{"formula": "a free-standing (001) film of 6 cation layers cut from antipolar orthorhombic (Pbca) ZrO2", "case": "indexed on a 10.1 × 5.3 × 5.1 Å cell, with 5 H2O taken up on each face per 53 Å² cell", "xc": "r2SCAN on r2SCAN+rVV10 geometries", "remark": "the same calculation in r2SCAN+rVV10 missed its lab check", "E_surf (mean of both faces, relative to the crystal and free H2O at 0 K) [J/m2]": -0.4, "binding energy per adsorbed H2O relative to the pristine film (negative for favorable binding) [eV]": -1.436}
{"formula": "unsupported (101) nanosheet comprising 5 cationic layers of t-Hf0.5Zr0.5O2 (P42/nmc)", "case": "Miller indices referred to a 3.6 × 3.6 × 5.2 Å cell, alternating Hf and Zr planes, 1 HCl adsorbed per 45 Å² cell on each surface", "xc": "r2SCAN+rVV10", "remark": "not checked against measurements", "E_surf (mean of both faces, relative to the crystal and free HCl at 0 K) [J/m2]": 0.7, "ΔE vs. bulk m-phase (P21/c) and free HCl at 0 K [meV per cation]": 303.9, "E(parent bulk) − E(monoclinic P21/c bulk) [meV per cation]": 94.9, "binding energy per adsorbed HCl relative to the pristine film (negative for favorable binding) [eV]": -2.151}